Computed values

We ran r²SCAN on Ti6ON (space group P-31c) and found that its mean interband ε2 from 800 to 2500 nm is 36.
We ran r²SCAN on TiRh3Zn2 intermetallic (space group Cmmm) and found that its elastic constant (C11) is 336 GPa, its elastic constant (C12) is 121 GPa, its elastic constant (C13) is 159 GPa, its elastic constant (C22) is 337 GPa, its elastic constant (C23) is 156 GPa and its elastic constant (C33) is 292 GPa.
When C10H18O4Sn2 (space group P-1) is calculated with r2SCAN+rVV10, the elastic constant (C44) is 17.6 GPa, the elastic constant (C55) is 10.6 GPa, the elastic constant (C66) is 9.4 GPa, the elastic constant (C14) is 6.2 GPa, the elastic constant (C15) is 3.5 GPa and the elastic constant (C16) is 6.4 GPa.
We ran r²SCAN on calcium indium oxide (Ca7In3O2) (space group Cmmm) and found that its electrons per atom (filled shells, In 5s) is 1.5, its band centre from the Fermi level (filled shells, In 5s) is -5.24 eV, its electrons per atom (filled shells, In 5p) is 3.4, its band centre from the Fermi level (filled shells, In 5p) is -1.20 eV, its electrons per atom (filled shells, O 2p) is 5.4 and its band centre from the Fermi level (filled shells, O 2p) is -4.79 eV.
When LaGa2Al3 intermetallic (space group C2/m) is calculated with r²SCAN, the elastic constant (C44) is 30.9 GPa, the elastic constant (C55) is 31.5 GPa, the elastic constant (C66) is 30.8 GPa, the elastic constant (C15) is -12.3 GPa, the elastic constant (C25) is 14.6 GPa and the elastic constant (C35) is 21.2 GPa.
When Ba2VS3F2 (space group Pnma) is calculated with r²SCAN, the other spins edge below the valence band top is 1.19 eV and the other spins edge above the conduction band bottom is 0.66 eV.
When CaNi2Sn intermetallic (space group R-3m) is calculated with r²SCAN, the electrons per atom (filled shells, Ni 3d) is 9.0, the band centre from the Fermi level (filled shells, Ni 3d) is -1.67 eV, the electrons per atom (filled shells, Sn 5s) is 1.5, the band centre from the Fermi level (filled shells, Sn 5s) is -8.25 eV, the electrons per atom (filled shells, Sn 5p) is 3.5 and the band centre from the Fermi level (filled shells, Sn 5p) is -3.19 eV.
We ran r²SCAN on Ca2Zn5Ge3 (space group P-4m2) and found that its permittivity at 633 nm (ε1) is -4.7 and its permittivity at 633 nm (ε2) is 29.
We ran r2SCAN+rVV10 on Rb5CeO4 (space group Cmmm) and found that its absorption of a small sphere in water (400 to 700 nm) is 3.2 μm²/μm³ and its absorption of a small sphere in water (700 to 1350 nm) is 11 μm²/μm³.
When Li6CdTl5 intermetallic (space group Immm) is calculated with r²SCAN, the electrons per atom (filled shells, Cd 4d) is 10, the band centre from the Fermi level (filled shells, Cd 4d) is -9.16 eV, the electrons per atom (filled shells, Tl 6s) is 1.5, the band centre from the Fermi level (filled shells, Tl 6s) is -6.48 eV, the electrons per atom (filled shells, Tl 6p) is 2.4 and the band centre from the Fermi level (filled shells, Tl 6p) is -2.17 eV.
When Ag2Ta3TeS6 (space group Amm2) is calculated with r²SCAN, the mean Bader charge (Ag) is 0.36 e, the mean Bader charge (Ta) is 1.70 e, the mean Bader charge (Te) is 0.12 e and the mean Bader charge (S) is -0.99 e.
We ran HSE on calcium yttrium molybdenum oxide (CaY2MoO6) (space group P1) and found that its theoretical band gap is 2.03 eV.